First-principles data

BaSrSeSO₈ (P3m1, #156), -0.5% equibiaxial strain in (101̄0) by r²SCAN → ΔE vs. the undeformed cell 0.110 meV atom⁻¹, average in-plane stress (tensile positive) -0.289 GPa
MnPt8 (I4/mmm), +6.75% shear strain between [100] and [001] by v2-sregTM → average DOS within approximately ±0.2 eV of the Fermi level 1.104 states/eV per atom, degree of spin polarisation around E_F 20.72 %, maximum site-projected spin moment 3.767 μ_B